Computed values

Ti3P-type Nb₃Si; r2SCAN meta-GGA; formation energy -0.48 eV atom⁻¹
Y₄Ga₂O₉ in P2₁/c; r²SCAN+rVV10; formation energy -3.33 eV atom⁻¹
NbBr4 in C2/m; r²SCAN+rVV10; formation energy -1.06 eV atom⁻¹
NbPd₅Ag₂ in I4/mmm; r2SCAN meta-GGA; formation energy -0.28 eV atom⁻¹
BaAg2F4 in Pnma; r2SCAN meta-GGA; formation energy -2.38 eV atom⁻¹
Ti₄V₃ in P2₁/m; r2SCAN meta-GGA; formation energy 0.00 eV atom⁻¹
LaSnO in R3̄m; HSE06 hybrid DFT; formation energy -2.17 eV atom⁻¹
Sc3FeAl3Ge2 in P-62m; r2SCAN meta-GGA; formation energy -0.69 eV atom⁻¹